First-principles data

low-density a-InGaZnO₄ (ρ = 4.75 g/cm³), O atom (bonded to 1 In, 1 Ga and 1 Zn at 1.82 to 2.07 Å) (the lower in coupling of 2 such), defect-free, quenched sample 6 / r²SCAN with semicore states (remark: such values missed their lab check; a learned potential made the glass) / C_Q (e²qQ/h) of ¹⁷O: 4.62 MHz